Simulation summary

[r²SCAN+rVV10] Rb₂Zn₅Sb₄ in Cmcm, No. 63: elastic modulus c11 = 86.9 GPa, elastic modulus c12 = 21.2 GPa, elastic modulus c13 = 24.6 GPa, elastic modulus c22 = 69.7 GPa, elastic modulus c23 = 12.2 GPa, elastic modulus c33 = 91.8 GPa